Formula; Symmetry; System; Theory; Phononic part of the thermal conductivity for heat flow along the crystallographic a axis [W/mK]; Lattice thermal conductivity along [010] [W/mK]; Lattice thermal conductivity along the c axis [W/mK]
SrCaSn; Pnma; at 600 K; r²SCAN; 0.93; 1.1; 0.99